Calculated properties

According to r2SCAN+D3(BJ), monoclinic V2MgBr6 (C2/m) (remark: not the ground state) has a mean distance from the Br site to its 3 nearest neighbours of 2.646 Å.

At the HSE06+D3 level, monoclinic YLiBr4 (C2/m) shows a mean distance from the Br site to its 3 nearest neighbours of 2.788 Å.